First-principles data

zinc-blende ZnSe (space group F-43m), Li on Zn's site next to a vacancy of Se, charge -1, atom: Zn with 3 Se at 2.52 to 2.60 Å and 2 Zn at 2.97 to 2.98 Å, 1.9 Å from the defect by HSE06 ΔSCF on r²SCAN geometries (remark: such values missed their lab check, which had only other elements) → change in zinc 2p binding energy from its perfect-crystal value -0.20 eV
In-Ga-Zn oxide (amorphous, 1:1:2 metal atomic ratio), Zn atom (neighbours O at 1.89, 1.91, 1.98 and 2.38 Å; nearest metal Ga at 2.79 Å; 2.49 Å from the defect) at an O vacancy (charge +2; the missing O was bonded to 4 Zn; nearest metals Zn at 2.2 Å, Zn at 2.5 Å, Zn at 2.6 Å, Ga at 3.3 Å and Ga at 3.6 Å) by r²SCAN ΔSCF (remark: not checked against measurements; a learned potential made the glass; without the cell's charged background, about 0.2 eV higher per unit of positive charge) → core-electron binding energy shift ΔCEBE of Zn 2p from the Zn mean in the defect-free film 0.96 eV
amorphous In-Ga-Zn oxide (In:Ga:Zn = 1:2:1), Zn atom (neighbours O at 1.90, 1.93 and 1.94 Å; H at 1.62 Å; nearest metal Zn at 3.05 Å; 1.62 Å from the defect) at an O vacancy holding two H (charge 0; as two H on metals; the missing O was bonded to 2 In, 1 Ga and 1 Zn; nearest metals Zn at 2.1 Å, In at 2.2 Å, Ga at 2.3 Å, In at 2.4 Å and In at 3.3 Å) by r²SCAN ΔSCF (remark: not checked against measurements; a learned potential made the glass) → core-electron binding energy shift ΔCEBE of Zn 2p from the Zn mean in the defect-free film -0.34 eV
In-Ga-Zn oxide (amorphous, 1:1:4 metal atomic ratio), Zn atom (neighbours O at 1.84, 1.91 and 1.92 Å; nearest metal Zn at 2.98 Å; 2.73 Å from the defect) at interstitial H (charge +1; as a hydroxyl; nearest metals Zn at 2.4 Å, In at 2.5 Å, Zn at 2.5 Å, In at 2.6 Å and Zn at 2.7 Å) by r²SCAN ΔSCF (remark: not checked against measurements; a learned potential made the glass; includes a lasting rearrangement of the glass; without the cell's charged background, about 0.2 eV higher per unit of positive charge) → core-electron binding energy shift ΔCEBE of Zn 2p from the Zn mean in the defect-free film 0.37 eV
In-Ga-Zn oxide (amorphous, 2:1:1 metal atomic ratio), Zn atom (neighbours O at 1.89, 1.91 and 2.06 Å; H at 1.66 Å; nearest metal In at 2.88 Å; 1.66 Å from the defect) at an O vacancy with one H 3.4 Å away (charge -1; as H on metal; the missing O was bonded to 3 In and 1 Zn; the metals nearest to the vacant site are Ga at 1.6 Å, In at 1.7 Å, In at 2.4 Å, Zn at 3.0 Å and In at 3.6 Å) by r²SCAN ΔSCF (remark: not checked against measurements; a learned potential made the glass; metals trap two of the electrons, and in HSE06 such forms are almost never as stable as charge +1; without the cell's charged background, about 0.2 eV higher per unit of positive charge) → core-electron binding energy shift ΔCEBE of Zn 2p from the Zn mean in the defect-free film 0.09 eV
amorphous Ga-Zn oxide (Ga:Zn = 1:5), Zn atom (neighbours O at 1.87, 1.94 and 1.95 Å; nearest metal Zn at 2.79 Å; 2.41 Å from the defect) at an O vacancy (charge +2; the missing O was bonded to 4 Zn; nearest metals Zn at 2.1 Å, Zn at 2.4 Å, Zn at 2.5 Å, Zn at 2.5 Å and Zn at 3.0 Å) by r²SCAN ΔSCF (remark: not checked against measurements; a learned potential made the glass; without the cell's charged background, about 0.2 eV higher per unit of positive charge) → core-electron binding energy shift ΔCEBE of Zn 2p from the Zn mean in the defect-free film 1.08 eV
In-Ga-Zn oxide (amorphous, 10:1:1 metal atomic ratio), Zn atom (neighbours O at 1.91, 2.02, 2.06, 2.17 and 2.30 Å; nearest metal In at 3.16 Å), defect-free, quenched sample 5 by r²SCAN ΔSCF (remark: not checked against measurements; a learned potential made the glass) → core-electron binding energy shift ΔCEBE of Zn 2p from the Zn mean in the defect-free film -0.24 eV
wurtzite gallium nitride, Ge(Ga)–Zn(Ga) center, charge 0, atom: Zn with 4 N at 2.00 to 2.07 Å, part of the defect by PBEsol ΔSCF on r²SCAN geometries (remark: such values missed their lab check, which had only other elements) → Zn 2p BE shift referenced to the zinc-on-gallium defect with charge -1 0.49 eV
amorphous Ga-Zn mixed oxide with a molar Ga-to-Zn ratio of 1:2, Zn atom (neighbours O at 1.88, 1.92, 1.99 and 2.04 Å; nearest metal Zn at 2.94 Å; 2.89 Å from the defect) at an O vacancy (charge +2; the missing O was bonded to 1 Ga and 3 Zn; nearest metals Zn at 2.5 Å, Zn at 2.7 Å, Zn at 2.8 Å, Zn at 2.9 Å and Ga at 3.0 Å) by r²SCAN ΔSCF (remark: not checked against measurements; a learned potential made the glass; includes a lasting rearrangement of the glass; without the cell's charged background, about 0.2 eV higher per unit of positive charge) → core-electron binding energy shift ΔCEBE of Zn 2p from the Zn mean in the defect-free film -1.01 eV
In-Ga-Zn oxide (amorphous, 5:1:6 metal atomic ratio), Zn atom (neighbours O at 1.97, 2.01 and 2.01 Å; H at 1.66 Å; nearest metal Zn at 2.85 Å; 1.66 Å from the defect) at an O vacancy holding two H (charge 0; as two H on metals; the missing O was bonded to 4 Zn; nearest metals Zn at 1.9 Å, Zn at 1.9 Å, Zn at 1.9 Å, Zn at 2.2 Å and Ga at 3.5 Å) by HSE06 ΔSCF on r²SCAN geometries (remark: not checked against measurements; a learned potential made the glass) → core-electron binding energy shift ΔCEBE of Zn 2p from the Zn mean in the defect-free film 0.39 eV
amorphous Ga-Zn oxide (Ga:Zn = 2:1), Zn atom (with a share of the trapped electrons; neighbours O at 2.02 and 2.14 Å; H at 1.75 Å; nearest metal Ga at 2.42 Å; 1.16 Å from the defect) at an O vacancy with one H 2.3 Å away (charge -1; as H on metal; the missing O was bonded to 2 Ga and 1 Zn; the metals nearest to the vacant site are Zn at 1.2 Å, Ga at 1.7 Å, Ga at 2.5 Å, Ga at 3.0 Å and Ga at 3.1 Å) by HSE06 ΔSCF on r²SCAN geometries (remark: not checked against measurements; a learned potential made the glass; metals trap two of the electrons; without the cell's charged background, about 0.2 eV higher per unit of positive charge) → core-electron binding energy shift ΔCEBE of Zn 2p from the Zn mean in the defect-free film 0.27 eV
sphalerite (zinc sulfide), Na(Zn)–H(i) center, charge 0, atom: Zn with 4 S at 2.28 to 2.40 Å and 1 Na at 2.84 Å, 2.8 Å from the defect by HSE06 ΔSCF on r²SCAN geometries (remark: such values missed their lab check, which had only other elements) → change in zinc 2p binding energy from its perfect-crystal value 0.03 eV
amorphous Ga-Zn mixed oxide with a molar Ga-to-Zn ratio of 1:1, Zn atom (with a share of the trapped electrons; neighbours O at 1.94 and 1.99 Å; nearest metal Zn at 2.38 Å; 1.77 Å from the defect) at an O vacancy (charge 0; the missing O was bonded to 4 Zn; nearest metals Zn at 1.8 Å, Zn at 1.8 Å, Zn at 1.9 Å, Zn at 3.0 Å and Ga at 3.3 Å) by HSE06 ΔSCF on r²SCAN geometries (remark: not checked against measurements; a learned potential made the glass) → core-electron binding energy shift ΔCEBE of Zn 2p from the Zn mean in the defect-free film 0.25 eV
amorphous In-Zn mixed oxide with a molar In-to-Zn ratio of 1:2, Zn atom (neighbours O at 1.96, 2.02, 2.02 and 2.07 Å; nearest metal Zn at 3.17 Å; 2.24 Å from the defect) at interstitial H (charge +1; as a hydroxyl; nearest metals Zn at 2.2 Å, Zn at 2.5 Å, In at 2.6 Å, In at 2.6 Å and In at 2.8 Å) by LAK ΔSCF on r²SCAN geometries (remark: not checked against measurements; a learned potential made the glass; without the cell's charged background, about 0.2 eV higher per unit of positive charge) → core-electron binding energy shift ΔCEBE of Zn 2p from the Zn mean in the defect-free film 0.24 eV
In-Ga-Zn oxide (amorphous, 2:1:3 metal atomic ratio), Zn atom (with a share of the trapped electrons; neighbours O at 1.89, 1.94 and 2.10 Å; nearest metal Zn at 2.44 Å; 2.51 Å from the defect) at interstitial H (charge -1; as a hydroxyl; nearest metals Zn at 2.5 Å, Ga at 2.7 Å, Zn at 2.7 Å, In at 2.9 Å and In at 2.9 Å) by LAK ΔSCF on r²SCAN geometries (remark: not checked against measurements; a learned potential made the glass; it may ionize in a larger cell; metals trap two of the electrons, and in HSE06 such forms are almost never as stable as charge +1; includes a lasting rearrangement of the glass; without the cell's charged background, about 0.2 eV higher per unit of positive charge) → core-electron binding energy shift ΔCEBE of Zn 2p from the Zn mean in the defect-free film -0.17 eV
amorphous In-Zn oxide (In:Zn = 1:1), Zn atom (neighbours O at 2.01, 2.01 and 2.04 Å; H at 1.68 Å; nearest metal Zn at 2.79 Å; 1.68 Å from the defect) at an O vacancy holding one H (charge +1; as H on metal; the missing O was bonded to 2 In and 2 Zn; nearest metals Zn at 1.9 Å, In at 2.1 Å, Zn at 2.6 Å, In at 3.0 Å and In at 3.6 Å) by HSE06 ΔSCF on r²SCAN geometries (remark: not checked against measurements; a learned potential made the glass; without the cell's charged background, about 0.2 eV higher per unit of positive charge) → core-electron binding energy shift ΔCEBE of Zn 2p from the Zn mean in the defect-free film 0.13 eV
amorphous In3GaZn2O8 capped with amorphous HfO2, Zn atom (bonded to 5 O at 1.97 to 2.08 Å; bonded to the added O; 0.4 Å into the amorphous In3GaZn2O8 from the interface) at interstitial O (charge -2; 0.8 Å into the amorphous In3GaZn2O8 from the interface) in a stack by r²SCAN ΔSCF on HSE06 geometries (remark: atoms' shifts narrowly missed their lab check; one small model of the interface; includes a wider rearrangement of the stack) → change in the same atom's Zn 2p binding energy on introducing the defect -0.60 eV
amorphous In-Zn mixed oxide with a molar In-to-Zn ratio of 1:3, Zn atom (neighbours O at 1.91, 1.98 and 2.06 Å; H at 1.65 Å; nearest metal Zn at 2.69 Å; 1.65 Å from the defect) at an O vacancy holding one H (charge +1; as H on metal; the missing O was bonded to 1 In and 3 Zn; nearest metals Zn at 2.0 Å, Zn at 2.1 Å, In at 2.4 Å, Zn at 2.8 Å and Zn at 3.4 Å) by HSE06 ΔSCF on r²SCAN geometries (remark: not checked against measurements; a learned potential made the glass; without the cell's charged background, about 0.2 eV higher per unit of positive charge) → core-electron binding energy shift ΔCEBE of Zn 2p from the Zn mean in the defect-free film 0.52 eV
non-crystalline InGaZnO4 formed by cooling at 270 kelvin per picosecond, Zn atom (neighbours O at 1.93, 1.98, 2.02 and 2.11 Å; nearest metal Ga at 2.75 Å; 2.3 Å from the defect) at interstitial H (charge +1; as a hydroxyl; nearest metals Zn at 2.3 Å, Zn at 2.6 Å, In at 2.7 Å, Ga at 2.7 Å and Zn at 2.7 Å) by r²SCAN ΔSCF (remark: not checked against measurements; a learned potential made the glass; without the cell's charged background, about 0.2 eV higher per unit of positive charge) → core-electron binding energy shift ΔCEBE of Zn 2p from the Zn mean in the defect-free film 0.46 eV
amorphous In-Zn mixed oxide with a molar In-to-Zn ratio of 1:5, Zn atom (neighbours O at 1.90, 1.95, 1.97 and 2.04 Å; nearest metal Zn at 2.68 Å), defect-free, quenched sample 6 by HSE06 ΔSCF on r²SCAN geometries (remark: not checked against measurements; a learned potential made the glass) → core-electron binding energy shift ΔCEBE of Zn 2p from the Zn mean in the defect-free film -0.22 eV
amorphous In-Zn mixed oxide with a molar In-to-Zn ratio of 2:1, Zn atom (neighbours O at 1.96, 1.96 and 2.00 Å; H at 1.71 Å; nearest metal Zn at 3.05 Å; 1.71 Å from the defect) at an O vacancy holding two H (charge 0; as two H on metals; the missing O was bonded to 2 In and 2 Zn; nearest metals Zn at 2.1 Å, In at 2.3 Å, In at 2.5 Å, In at 3.0 Å and Zn at 3.3 Å) by HSE06 ΔSCF on r²SCAN geometries (remark: not checked against measurements; a learned potential made the glass; includes a lasting rearrangement of the glass) → core-electron binding energy shift ΔCEBE of Zn 2p from the Zn mean in the defect-free film 0.21 eV
In-Ga-Zn oxide (amorphous, 4:1:1 metal atomic ratio), random atom, defect-free by LAK ΔSCF on r²SCAN geometries (remark: not checked against measurements; a learned potential made the glass) → ΔEB(Zn 2p) relative to the Zn average in the defect-free film (mean of 14 sites) -0.08 eV, minimum ΔEB(Zn 2p) over 14 sites, referenced to the mean for Zn in the defect-free film -0.35 eV, maximum ΔEB(Zn 2p) over 14 sites, referenced to the mean for Zn in the defect-free film 0.29 eV, 1-standard-deviation spread of the Zn 2p XPS chemical shift over 14 sites 0.22 eV, mean Zn 2p core-level binding-energy shift over the 8 sites bonded to 4 O (relative to the Zn mean in the defect-free film) -0.01 eV, mean Zn 2p core-level binding-energy shift over the 6 sites bonded to 5 O (relative to the Zn mean in the defect-free film) -0.17 eV
In-Ga-Zn oxide (amorphous, 3:1:1 metal atomic ratio), Zn atom (neighbours O at 1.91, 1.99 and 2.00 Å; H at 1.62 Å; nearest metal In at 3.01 Å; 1.62 Å from the defect) at an O vacancy with one H 3.9 Å away (charge -1; as H on metal; the missing O was bonded to 2 In and 1 Zn; the metals nearest to the vacant site are Ga at 1.1 Å, Zn at 1.8 Å, Zn at 2.0 Å, In at 3.3 Å and Zn at 3.4 Å) by HSE06 ΔSCF on r²SCAN geometries (remark: not checked against measurements; a learned potential made the glass; it may ionize in a larger cell; metals trap two of the electrons, and in HSE06 such forms are almost never as stable as charge +1; without the cell's charged background, about 0.2 eV higher per unit of positive charge) → core-electron binding energy shift ΔCEBE of Zn 2p from the Zn mean in the defect-free film -0.06 eV
bixbyite indium oxide, Zn(In)–Zn(In) center, charge 0, on the In site with 6 O at 2.13 to 2.23 Å, atom: Zn with 6 O at 2.02 to 2.33 Å, part of the defect by r²SCAN ΔSCF (remark: such values missed their lab check, which had only other elements) → Zn 2p BE shift referenced to the zinc-on-indium defect with charge -1 0.51 eV, Zn 2p BE shift due to initial-state effects, relative to the Zn-on-In defect at q = -1 0.53 eV, core-hole screening contribution to the Zn 2p binding-energy shift with respect to substitutional Zn_In with charge -1 -0.02 eV